unsupported 6-cation-layer (001) slab cleaved from ferroelectric o-ZrO<sub>2</sub> (Pca21), polar axis c, 1×2 cell, with 1 × (F⁻ added on the positive face and O replaced by F on the negative face) per 53 Å² cell by one-shot HSE06 on r²SCAN+rVV10 orbitals and geometries (remark: not checked against measurements; includes the effect of the field from its faces' net charge; rough, as the bare film leaves this phase) → energy change from the bare film (per pair of charges put on the faces, taking up HF and giving off H2O, negative if favorable) -1.540 eV
a free-standing (110) film of 6 cation layers cut from tetragonal (P42/nmc) HfO2, indexed on a 3.6 × 3.6 × 5.2 Å cell, with 1 × (O replaced by NH) on each face per 26 Å² cell by LDA on r²SCAN+rVV10 geometries (remark: not checked against measurements; the film left that phase as it relaxed, and what it became depends on the search; the bare film was held to its symmetry) → energy change from the bare film (per O replaced by NH, taking up NH3 and giving off H2O, negative if favorable) 0.170 eV
isolated slab with 8 metal-atom layers built from bulk P42/nmc Hf<sub>0.5</sub>Zr<sub>0.5</sub>O<sub>2</sub> in the (112) orientation, indexed on a 3.6 × 3.6 × 5.2 Å cell, Hf and Zr in alternate planes, with 3 HF taken up on each face per 37 Å² cell by r²SCAN on r²SCAN+rVV10 geometries (remark: not checked against measurements; it may have no barrier to the lower form; rough, as the bare film leaves this phase; only metastable) → energy change from the bare film (per HF taken up, negative if favorable) -1.959 eV